Simulation summary

ordered K₀.₅Rb₀.₅Cl₂F [P4/mmm]; LDA (remark: doubtful: it includes the strain energy of another functional's geometry); ΔE_mix vs. P4/mmm RbCl₂F and P4/mmm KCl₂F: 4.042 meV per atom
ordered K₀.₇₅Rb₀.₂₅Cl₂F [I4/mmm]; LDA (remark: doubtful: it includes the strain energy of another functional's geometry); ΔE_mix vs. P4/mmm RbCl₂F and P4/mmm KCl₂F: -0.449 meV per atom
KRb3Cl8F4 [I4/mmm]; rSCAN (remark: doubtful: it includes the strain energy of another functional's geometry); ΔE_mix vs. P4/mmm RbCl₂F and P4/mmm KCl₂F: 0.902 meV per atom